harmonic transition-state theory on rev-vdW-DF2 run on splitting of surface-bound HCl into surface-bound Cl and H on (112)-oriented, Si-terminated tetragonal MoSi2 predosed with oxygen to a surface density of 14.5 atoms/nm², 1.24 nm² cell (remark: this method missed its lab check on clean surfaces' barriers; the surface itself rearranges; the layer has a lower arrangement that the search missed; the layer rearranges into a higher form than its reference, and a lower one may exist; may include a further rebuilding of the surface) finished: log10 k_fwd (s⁻¹) at 200 °C = 5.6, log10 k_fwd (s⁻¹) at 300 °C = 6.6, log10 k_fwd (s⁻¹) at 400 °C = 7.3
HSE06-D3(BJ)//r²SCAN+rVV10 run on single-silanol-terminated (101) surface of α-cristobalite SiO2 with a hydroxyl density of 4.9 nm⁻², etch step (*O)3Si(OH) + H2O(g) + NH3(g) → (*O)2Si(OH)2 + *OH + NH3(g) (H2O breaking the Si-O back bond, with NH3 as the proton's relay), 1.63 nm² cell (remark: not checked against measurements) finished: energy change on co-adsorbing the two unreacted molecules (negative means bound) = -1.27 eV, ΔE_rxn with reactants and products at infinite separation = 0.22 eV, reaction energy ΔE at the most favourable site found (isolated reactants to isolated products) = -0.05 eV, reaction energy ΔE_r (free reactants to adsorbed products, desorption excluded) = -0.45 eV